First-principles data

* NiB₄ [R3̄m], -0.8% biaxial strain in the (0001) plane: HSE theoretical bandgap energy 0.00 eV